Crystal & Functional & Remark & Work of separation to the crystal's plain, relaxed faces [J/m²] \\
\hline
Σ = 19 (331) symmetrical tilt boundary about the [1$\bar{1}$0] axis in b.c.c. Ta & r2SCAN & not checked against measurements; may depend on the cell's size & 4.26 \\